{"formula": "gaseous WF5(NEt2)⁺", "case": "doublet, cation of: (diethylamido)pentafluorotungsten", "xc": "ωB97X-D3(BJ)", "remark": "the ion is at best metastable", "highest Hirshfeld atomic spin density on any F atom": 0.01, "sum of Hirshfeld atomic spin populations over the diethylamido ligand": 0.93}
{"formula": "gaseous WF5Cl⁻", "case": "doublet, anion of: chloropentafluorotungsten", "xc": "ωB97X-D3(BJ)", "highest Hirshfeld atomic spin density on any F atom": 0.05, "unpaired spin population on chlorine from Hirshfeld analysis": 0.05}
{"formula": "gaseous TiCpF3⁺", "case": "doublet, cation of: (cyclopentadienyl)trifluorotitanium", "xc": "ωB97X-D3(BJ)", "highest Hirshfeld atomic spin density on any F atom": 0.03}
{"formula": "gaseous RuF3Cl⁺", "case": "doublet, cation of: chlorotrifluororuthenium", "xc": "ωB97X-D3(BJ)", "remark": "a ground state's spin is unsure", "highest Hirshfeld atomic spin density on any F atom": 0.07, "unpaired spin population on chlorine from Hirshfeld analysis": 0.20}